First-principles data

| compound | case | method | remark | out-of-plane polar offset Δz(cation–anion) at cation plane 2 [angstrom] | out-of-plane polar offset Δz(cation–anion) at cation plane 3 [angstrom] | out-of-plane polar offset Δz(cation–anion) at cation plane 4 [angstrom] | out-of-plane polar offset Δz(cation–anion) at cation plane 5 [angstrom] | out-of-plane polar offset Δz(cation–anion) at cation plane 6 [angstrom] | out-of-plane polar offset Δz(cation–anion) at cation plane 7 [angstrom] |
|---|---|---|---|---|---|---|---|---|---|
| short-circuited ZrN(001)/Hf0.5Zr0.5O2(001)/ZrN(001) heterostructure with Hf0.5Zr0.5O2 in the polar orthorhombic phase (Pca2_1) | 8 cation planes thick, ordered alloy, rock-salt ZrN strained to fit the film, abrupt single-domain model, polarization counted from cubic fluorite, polarized from bottom to top, with one O moved from the film's outermost layer into the electrode at the top interface, one per 53 Å², neutral cell, planes counted from the interface that the polarization points away from | r²SCAN+rVV10 | not checked against measurements | 0.35 | 0.28 | 0.29 | 0.29 | 0.29 | 0.28 |
| a shorted capacitor of polar (Pca21) Hf0.5Zr0.5O2 (001) between O-ended RuO2(100) electrodes | 8 cation planes thick, ordered alloy, rutile RuO2 strained to fit the film, abrupt single-domain model, polarization counted from cubic fluorite, with 1/2 N added for each outermost cation at its top interface, polarized away from the top interface, planes counted from the interface that the polarization points away from | r²SCAN+rVV10 | not checked against measurements | 0.18 | 0.21 | 0.21 | 0.22 | 0.21 | 0.20 |
| short-circuited Mo(110)/Hf0.5Zr0.5O2(001)/Mo(110) capacitor with a polar Pca2_1 film | 8 cation planes thick, ordered alloy, bcc Mo strained to fit the film, abrupt single-domain model, polarization counted from cubic fluorite, with Mg in place of all the outermost cations and 1 O removed for each outermost cation at its top interface, polarized away from the top interface, planes counted from the interface that the polarization points away from | r²SCAN+rVV10 | not checked against measurements; the film became distorted at an interface | 0.43 | 0.26 | 0.24 | 0.24 | 0.25 | 0.23 |
| a shorted capacitor of polar (Pca21) Hf0.5Zr0.5O2 (001) between W(110) electrodes | 8 cation planes thick, ordered alloy, bcc W strained to fit the film, abrupt single-domain model, polarization counted from cubic fluorite, with Mo in place of the metal of the electrode's first plane at its top interface, polarized toward the top interface, planes counted from the interface that the polarization points away from | r²SCAN+rVV10 | not checked against measurements | 0.28 | 0.29 | 0.29 | 0.30 | 0.30 | 0.30 |
| TiN/o-Hf0.5Zr0.5O2/TiN stack in short circuit ((001)-oriented Pca2_1 film, Ti-terminated (111) electrodes) | 8 cation planes thick, ordered alloy, rock-salt TiN strained to fit the film, abrupt single-domain model, polarization counted from cubic fluorite, polarized from bottom to top, with one added O atom in the top electrode, one per 79 Å², neutral cell, planes counted from the interface that the polarization points away from | r²SCAN+rVV10 | not checked against measurements; an electrode reconstructed; the defect may be spread over several sites; the film became distorted at an interface | 0.25 | 0.26 | 0.26 | 0.26 | 0.26 | 0.18 |
| a shorted capacitor of polar (Pca21) Hf0.5Zr0.5O2 (001) between RuAl(110) electrodes | 8 cation planes thick, ordered alloy, CsCl-type RuAl strained to fit the film, abrupt single-domain model, polarization counted from cubic fluorite, with 1/2 O added for each outermost cation at its top interface, polarized toward the top interface, planes counted from the interface that the polarization points away from | r²SCAN+rVV10 | not checked against measurements | 0.28 | 0.29 | 0.29 | 0.29 | 0.29 | 0.30 |